SrCa3Pd2 [C2/m] by r2SCAN+rVV10 -> resistivity × MFP, worst axis 32.4 ×10⁻¹⁶ Ω m²